[vdW-DF-cx] Nb2CGe MAX phase: cell volume per atom = 14.1 Å3/atom